{"formula": "one Pt ad-atom on Pt(111), θ_Cl = 1/4", "xc": "GGA-PBEsol", "remark": "the same calculation in r2SCAN+rVV10 missed its lab check on metal adatoms; the adatom is metastable, as it's lower once it enters or rearranges the surface; the clean slab's structure differs between functionals; the added element's arrangement is assumed", "Eb of the adatom relative to the free atom (negative = bound) [eV]": -6.146}